Computed values

formula, case, functional, remark, "energy change of the surface reaction, each species adsorbed on its own [eV]"
decomposition of surface-bound SiCl4 to surface-bound SiCl3 and Cl on Si-terminated IrSi(011) (b < a < c) bearing an P precoverage of 10.2 per nm², 1.57 nm² surface supercell, r2SCAN+rVV10//rev-vdW-DF2, "not checked against measurements; the surface itself rearranges; the layer rearranges into a higher form than its reference, and a lower one may exist; an adsorbed state may be short-lived", 0.24